Simulation summary

| Crystal | Case | Functional | Remark | E_seg at the most stable site (reference: most stable site in bulk Mo, negative = bound) [eV] |
|---|---|---|---|---|
| Al at the Σ17 (530)[001] symmetric tilt grain boundary in bcc Mo | 1.15 solute atoms per nm² | RPBE | the same calculation in r2SCAN missed its lab check | -0.13 |